[HSE06+BSE] double perovskite Ba2LuSbO6: refractive index at 589 nm including excitonic effects = 2.091